r²SCANh predicts that TlAg7B24O40 (No. 1) has a calculated band gap including spin-orbit coupling of 3.19 eV, a ρ of 4.58 g cm⁻³ and a signed distance to the hull of all other phases (positive above) of 11 meV/atom. r²SCANh gives Ga35BN36 (No. 156) a calculated band gap including spin-orbit coupling of 3.18 eV, a ρ of 6.14 g cm⁻³ and a signed distance to the hull of all other phases (positive above) of 29 meV/atom. hybrid DFT (HSE06) gives Sr11CaV24O72 (No. 6) a calculated band gap including spin-orbit coupling of 4.31 eV. r²SCANh predicts that Ga24Ge5SiO48 (P2/m) has a calculated band gap including spin-orbit coupling of 4.11 eV, a ρ of 5.65 g cm⁻³ and a signed distance to the hull of all other phases (positive above) of 12 meV/atom. r²SCANh predicts that Pb24Ti7SiO40 (P1) has a calculated band gap including spin-orbit coupling of 3.42 eV, a ρ of 7.74 g cm⁻³ and a signed distance to the hull of all other phases (positive above) of 31 meV/atom. r²SCANh gives Ag7CuZn16B8O32 (No. 121) a calculated band gap including spin-orbit coupling of 0.95 eV, a ρ of 6.24 g cm⁻³ and a signed distance to the hull of all other phases (positive above) of 59 meV/atom. hybrid DFT (HSE06) predicts that ordered K0.5Na0.5BiTi2O6 (No. 38) has a calculated band gap including spin-orbit coupling of 3.71 eV. r²SCANh predicts that ordered ZnSn0.125Si0.875Sb0.5As1.5 (No. 1) has a calculated band gap including spin-orbit coupling of 1.33 eV, a ρ of 4.97 g cm⁻³ and a signed distance to the hull of all other phases (positive above) of 42 meV/atom. HSEsol predicts that Al15C8SbS8 (No. 5) has a calculated band gap including spin-orbit coupling of 0.30 eV, a ρ of 2.98 g cm⁻³ and a signed distance to the hull of all other phases (positive above) of 131 meV/atom. hybrid DFT (HSE06) predicts that ordered Sr0.125Ca0.875Sn2O5 (No. 42) has a calculated band gap including spin-orbit coupling of 3.18 eV, a ρ of 5.29 g cm⁻³ and a signed distance to the hull of all other phases (positive above) of 92 meV/atom. r²SCANh gives Bi8Ga16MoS31 (No. 1) a calculated band gap including spin-orbit coupling of 1.35 eV, a ρ of 4.67 g cm⁻³ and a signed distance to the hull of all other phases (positive above) of 94 meV/atom. hybrid DFT (HSE06) predicts that Gd7ScNb8O32 (No. 5) has a calculated band gap including spin-orbit coupling of 5.15 eV. hybrid DFT (HSE06) gives La15YSi24O72 (P1) a calculated band gap including spin-orbit coupling of 6.13 eV. hybrid DFT (HSE06) gives Ca16Bi31AsO64 (No. 8) a calculated band gap including spin-orbit coupling of 2.74 eV. r²SCANh predicts that Sn7GeO8(SO4)8 (P-1) has a calculated band gap including spin-orbit coupling of 4.82 eV, a ρ of 4.17 g cm⁻³ and a signed distance to the hull of all other phases (positive above) of 30 meV/atom. hybrid DFT (HSE06) gives Sr8Cu16O15S (No. 42) a calculated band gap including spin-orbit coupling of 3.11 eV, a ρ of 5.41 g cm⁻³ and a signed distance to the hull of all other phases (positive above) of 82 meV/atom.